| compound | case | method | remark | electron barrier (interface that the polarization points away from) [eV] | electron barrier (interface that the polarization points toward) [eV] | hole barrier (interface that the polarization points away from) [eV] | hole barrier (interface that the polarization points toward) [eV] |
|---|---|---|---|---|---|---|---|
| short-circuited W(110)/Hf$_{0.5}$Zr$_{0.5}$O$_{2}$(001)/W(110) capacitor with a polar Pca2_1 film | 8 cation planes thick, ordered alloy, bcc W strained to fit the film, abrupt single-domain model, polarization counted from cubic fluorite, with Zr in place of all the outermost cations at its top interface, polarized away from the top interface | TASK on r2SCAN+rVV10 geometries | the same calculation in HSE06 missed its lab check | 1.92 | 2.41 | 3.43 | 2.95 |
| short-circuited TiN(111)/Hf$_{0.5}$Zr$_{0.5}$O$_{2}$(001)/TiN(111) capacitor with a polar Pca2_1 film and Ti-terminated electrodes | 8 cation planes thick, ordered alloy, rock-salt TiN strained to fit the film, single domain, polarization counted from cubic fluorite, with Si in place of all the outermost cations at its top interface, polarized toward the top interface | PBEsol on r2SCAN+rVV10 geometries | the same calculation in HSE06 missed its lab check; an interface reacted | 0.70 | 0.32 | 3.31 | 3.69 |
| short-circuited Mo(110)/Hf$_{0.5}$Zr$_{0.5}$O$_{2}$(001)/Mo(110) capacitor with a polar Pca2_1 film | 8 cation planes thick, ordered alloy, bcc Mo strained to fit the film, abrupt single-domain model, polarization counted from cubic fluorite, with Hf in place of all the outermost cations at its top interface, polarized away from the top interface | HSE06 band edges on the r2SCAN+rVV10 line-up | this method missed its lab check | 1.97 | 2.04 | 3.79 | 3.72 |
| a shorted capacitor of polar (Pca21) Hf0.5Zr0.5O2 (111) between Ru(0001) electrodes | 6 cation planes thick, ordered alloy, hcp Ru strained to fit the film, abrupt single-domain model, polarization counted from cubic fluorite, with In in place of all the outermost cations and 1/2 O removed for each outermost cation at its top interface, polarized away from the top interface | RPBE on r2SCAN+rVV10 geometries | the same calculation in HSE06 missed its lab check | 2.44 | 1.79 | 1.64 | 2.29 |
| a shorted capacitor of polar (Pca21) Hf0.5Zr0.5O2 (111) between Ir(111) electrodes | 6 cation planes thick, ordered alloy, fcc Ir strained to fit the film, abrupt single-domain model, polarization counted from cubic fluorite, with 1/2 O added for each outermost cation at its top interface, polarized toward the top interface | HSE06 band edges on the r2SCAN+rVV10 line-up | this method missed its lab check | 2.62 | 3.06 | 3.14 | 2.70 |